Calculated properties

With ωB97M-V//r²SCAN+rVV10, we obtain for HfCl4 adsorbed on a full inhibitor layer of methanethiol (bound by MeSH + OH* → CH3S* + H2O; 3.3 per nm²), less one molecule per cell, on amorphous HfO2 with 6.7 OH per nm² (1.19 nm² cell) (remark: not checked against measurements; one patch of a glass that a learned potential made) a molecular adsorption energy (negative if bound) of -1.78 eV. Calculations on tricarbonyl(trimethylenemethane)ruthenium adsorbed on a full inhibitor layer of 3-hexyne (bound by hexyne + H* → C6H11*; 3.1 per nm²), less one molecule per cell, on O-covered TiN(111) (1 ML O in the sites the next N layer would occupy), 1/3 of the O carrying H (1.62 nm² of surface per supercell) with r²SCAN+rVV10 (remark: not checked against measurements) yield a molecular adsorption energy (negative if bound) of -0.53 eV. With rev-vdW-DF2//r²SCAN+rVV10, we obtain for triisobutylaluminium adsorbed on a full inhibitor layer of butanethiol (bound by BuSH → C4H9S* + ½ H2; 6.1 per nm²), less one molecule per cell, on bare W(110) slab (1.48 nm² of surface per supercell) (remark: not checked against measurements; the reference layer relaxed to a lower form) a molecular adsorption energy (negative if bound) of -0.65 eV.